DFT results

Q: What does DFT-PBEsol give for BaPdS₂O₆ in #15 (remark: doubtful)?
A: The conduction-band effective mass is 3.77 m₀.

Q: What does HSE06+D3(BJ) give for ScAs₃S₆ in #160?
A: The conduction-band effective mass is 0.25 m₀.

Q: What does DFT-HSE06 give for barium strontium zinc arsenide (BaSrZnAs₂) in #36?
A: The conduction-band effective mass is 0.16 m₀.

Q: What does DFT-PBEsol give for CuAlGaS₃Br in #8?
A: The conduction-band effective mass is 0.21 m₀.

Q: What does rVV10 give for BiSbSe3 in Pmn21?
A: The conduction-band effective mass is 0.39 m₀.

Task: estimate the DFT (LDA) result for SnBeSeTe in #186 (remark: doubtful: the gap is so narrow that the bands may be inverted).
Answer: conduction-band effective mass 0.43 m₀

Task: estimate the DFT-r2SCAN result for YNaSSe in Cmmm.
Answer: conduction-band effective mass 0.47 m₀

Q: What does DFT-PBEsol give for BeZn₅S₄Te₂ in #8?
A: The conduction-band effective mass is 0.17 m₀.

Q: What does r²SCAN+rVV10 give for AcCuSeO₆ in #149?
A: The conduction-band effective mass is 1.48 m₀.

Task: estimate the DFT-PBEsol result for potassium cadmium tin sulfide (K₂CdSnS₄) in #121.
Answer: conduction-band effective mass 0.31 m₀

Q: What does r²SCAN+D3(BJ) give for francium potassium bromide (FrKBr₂) in #166?
A: The conduction-band effective mass is 0.36 m₀.

Task: estimate the WC result for Bi₄Se₃O₄ in #38 (remark: doubtful).
Answer: conduction-band effective mass 0.41 m₀